First-principles data

Formula	Space group	System	Method	Result
LaCdPO	R-3m	-	PBEsol	G$_H$ 47.87 GPa; aggregate Young's modulus Y (VRH) 121.8 GPa; C11 155.6 GPa; C12 62.92 GPa; C13 54.58 GPa
Pt$_3$Co$_4$Ni	#6	-	MACE-MPA-0 (machine-learned potential)	lowest zone-center optical phonon frequency (negative if imaginary) 78.66 cm^-1
InGa$_3$BAs$_5$	#160	at 8 GPa	r2SCAN	calculated band gap 0.00 eV
MnPtP	#129	-	MACE-MPA-0 (machine-learned potential)	atomic volume 14.7 Å^3/atom
Mn$_2$Mo	#12	-	PBEsol	calculated band gap 0.00 eV
LiCd$_2$GaSe$_4$	#82	-	PBEsol	directionally averaged hole effective mass (harmonic mean) 0.336 m₀; G$_H$ 16.40 GPa; aggregate Young's modulus Y (VRH) 43.82 GPa; C11 58.59 GPa; C12 39.37 GPa
TaFe$_2$B$_4$	#71	-	PBEsol	net magnetic moment μ 0.26 μB per atom
Gd$_3$ZrO	#115	-	PBEsol+U	electronic DOS in a window of about ±0.4 eV centered on the Fermi energy 0.942 states/eV per atom; largest on-site spin moment 6.988 μ_B